[r2SCAN+rVV10] o-ZrO2 (Pca21) with 6.25 cation % Y filled layer by layer into adjacent cation planes stacked along [001] and compensating vacancies at 1.56% of the O positions, stress-free, Zr30Y2O63 cell: average QTAIM atomic charge of Y = 2.24 e, average QTAIM atomic charge of Zr = 2.69 e, average QTAIM atomic charge of O = -1.35 e
[r2SCAN+rVV10] monoclinic (P21/c) Hf0.5Zr0.5O2 with Y on 6.25% of the cation sites and compensating vacancies on 1.56% of the O sites, clamped to the polar phase's (111) plane at +3% biaxial strain, in its own lowest orientation, one quasi-random Hf15Zr15Y2O63 cell: average QTAIM atomic charge of Y = 2.24 e, average QTAIM atomic charge of Hf = 2.71 e, average QTAIM atomic charge of Zr = 2.68 e, average QTAIM atomic charge of O = -1.35 e